[optPBE-vdW] Pt8Sn (I4/mmm): calculated bandgap = 0.00 eV
[DFT-r2SCAN] ordered Ta0.125Nb0.875As0.125P0.875 (P2), neutral vacancy on the Nb sublattice (site 5 of 5), 32-atom cell: average outward displacement of the defect's nearest neighbors = 0.001 Å, maximum host-atom displacement = 0.051 Å
[optB86b-vdW] ordered Cs0.5Rb0.5InO (Cm): calculated direct gap E_g,dir = 1.425 eV
[DFT-r2SCAN] AuCu4 (Immm), neutral vacancy on the Cu sublattice (next to 4 Au and 8 Cu), 35-atom cell: electronic DOS in a window of about ±0.4 eV centered on the Fermi energy = 0.286 states/eV per atom